Computed values

formula  symmetry  case  theory  density of states within about 0.2 eV of the Fermi level [states/eV per atom]
CdSnZn2Te4(100) slab  C2/m  13.7 Å film  optPBE-vdW  0.169